Gd dopant on the Zr site at the 180° (100) domain wall in orthorhombic Pca2_1 ZrO2 (tetragonal order retained and polar layers in registry across the DW, defect charge -1, site (0, 0, 0) of the nonpolar reference cell, 1 defect/51 Å² of DW) was studied in HSE06 on r²SCAN+rVV10 geometries (remark: not checked against measurements; uncorrected for its images' field, which can attract the wall), where its magnitude of the defect energy difference between the two domains equals 0.003 eV.